DFT results

* K2Hf4Mo3Si3O24 (C2): r2SCAN formation energy -2.89 eV per atom
* pyrite-type CdSe2: r2SCAN+rVV10 formation energy -0.47 eV per atom
* tetragonal PbBi4Sb4Se (I4): r2SCAN+rVV10 formation energy -0.09 eV per atom
* columbite-type ZnV2O6: r2SCAN+U formation energy -2.20 eV per atom
* tetragonal Na3LiCd2Ge2Se8 (P-4): r2SCAN+rVV10 formation energy -0.84 eV per atom
* tetragonal La-Ag-Zn-In compound LaAg4Zn4In4 (I4/mcm): r2SCAN formation energy -0.19 eV per atom
* rhombohedral TiGe3Se6 (R3): r2SCAN+rVV10 formation energy -0.53 eV per atom
* cubic Cd-Bi compound CdBi3 (Im-3m): r2SCAN+rVV10 formation energy 0.11 eV per atom
* rhombohedral Au-In-Al compound AuInAl (R-3m): r2SCAN formation energy -0.36 eV per atom
* monoclinic Rb-Ga-Al-Sn compound Rb2GaAlSn4 (P2_1): r2SCAN formation energy -0.17 eV per atom
* LuZn2Hf2F15 (R3c): PBE0 formation energy -3.58 eV per atom
* trigonal MgGeTeO6 (P312): r2SCAN formation energy -1.79 eV per atom
* tetragonal yttrium thorium nitride YThN2 (I4_1/amd): r2SCAN+rVV10 formation energy -1.90 eV per atom
* hexagonal Ba-Sn compound Ba2Sn (P6_3/mmc): HSE06 formation energy -0.66 eV per atom
* rhombohedral magnesium tantalum nitride MgTaN2 (R-3m): r2SCAN formation energy -1.28 eV per atom
* monoclinic NaZnInMoN4 (Pc): HSE06 formation energy -0.19 eV per atom
* monoclinic Ba2Hg(BO3)2 (C2/c): r2SCAN formation energy -2.47 eV per atom
* orthorhombic bismuth titanium oxide Bi2TiO5 (Cmc2_1): HSE06 formation energy -1.92 eV per atom
* Co2NiGe6 (P-3m1): r2SCAN formation energy -0.06 eV per atom
* tetragonal CuBO2 (I-42d): r2SCAN formation energy -1.60 eV per atom
* orthorhombic Sr3Ni2Ge2H3F (Imm2): r2SCAN formation energy -1.07 eV per atom
* trigonal KCOF3 (P-3m1): r2SCAN+rVV10 formation energy -2.11 eV per atom
* Li4Lu2HfPt9Be38 (P3m1): r2SCAN formation energy -0.48 eV per atom
* β-SnSe: rev-vdW-DF2 formation energy -0.46 eV per atom; vs measured: formation enthalpy -94.5 kJ/mol (β, 298 K)